First-principles data

With strained cells' levels (r2SCAN, without spin-orbit coupling), we obtain for MgHgTe<sub>2</sub> (R3m) a deformation potential constant E<sub>1</sub> for electrons of 4.2 eV.
Calculations on CdAlSbTe (R3m) (temperature: 600, bands: hse06, carriers: electrons, doping: 19) with strained cells' levels (r2SCAN, without spin-orbit coupling) yield a deformation potential constant E<sub>1</sub> for electrons of 6.8 eV.
With strained cells' levels (r2SCAN, without spin-orbit coupling), we obtain for BiAuSe (Pca2<sub>1</sub>) a deformation potential constant E<sub>1</sub> for electrons of 1.2 eV.
Calculations on Zn<sub>4</sub>SeS<sub>3</sub> (I-42m) (temperature: 900, bands: hse06, carriers: electrons, doping: 19) with strained cells' levels (r2SCAN, without spin-orbit coupling) yield a deformation potential constant E<sub>1</sub> for electrons of 6.5 eV.
With strained cells' levels (r2SCAN, without spin-orbit coupling), we obtain for Cd<sub>3</sub>Se<sub>2</sub>S (Cc) a deformation potential constant E<sub>1</sub> for electrons of 4.1 eV.
With strained cells' levels (r2SCAN, without spin-orbit coupling), we obtain for CaIr<sub>2</sub>P<sub>2</sub> (P3<sub>2</sub>21) a deformation potential constant E<sub>1</sub> for electrons of 2.0 eV.
With strained cells' levels (r2SCAN, without spin-orbit coupling), we obtain for cubic hafnium tungstate a deformation potential constant E<sub>1</sub> for electrons of 0.9 eV.
Calculations on InAlSb<sub>2</sub> (I-42d) with strained cells' levels (r2SCAN, without spin-orbit coupling) yield a deformation potential constant E<sub>1</sub> for electrons of 6.7 eV.
With strained cells' levels (r2SCAN, without spin-orbit coupling), we obtain for Zn<sub>2</sub>BeO<sub>3</sub> (Imm2) a deformation potential constant E<sub>1</sub> for electrons of 4.4 eV.
With strained cells' levels (r2SCAN, without spin-orbit coupling), we obtain for chalcopyrite BeSnAs2 (I-42d) a deformation potential constant E<sub>1</sub> for electrons of 1.6 eV.
With strained cells' levels (r2SCAN, without spin-orbit coupling), we obtain for rock-salt barium polonide a deformation potential constant E<sub>1</sub> for electrons of 3.2 eV.
With strained cells' levels (r2SCAN, without spin-orbit coupling), we obtain for Ag<sub>2</sub>MgGeS<sub>4</sub> (Pc) (temperature: 600, bands: hse06, carriers: electrons, doping: 19) a deformation potential constant E<sub>1</sub> for electrons of 4.3 eV.
Calculations on MgGeAs2 (I-42d) with strained cells' levels (r2SCAN, without spin-orbit coupling) yield a deformation potential constant E<sub>1</sub> for electrons of 5.6 eV.
With strained cells' levels (r2SCAN, without spin-orbit coupling), we obtain for CaCd<sub>2</sub>Te<sub>3</sub> (Cc) a deformation potential constant E<sub>1</sub> for electrons of 3.7 eV.
Calculations on CuBe<sub>2</sub>AlTe<sub>4</sub> (I-42m) with strained cells' levels (r2SCAN, without spin-orbit coupling) yield a deformation potential constant E<sub>1</sub> for electrons of 1.6 eV.
Calculations on In<sub>2</sub>Ga<sub>4</sub>O<sub>9</sub> (C2/m) (temperature: 900, bands: hse06, carriers: electrons, doping: 19) with strained cells' levels (r2SCAN, without spin-orbit coupling) yield a deformation potential constant E<sub>1</sub> for electrons of 6.2 eV.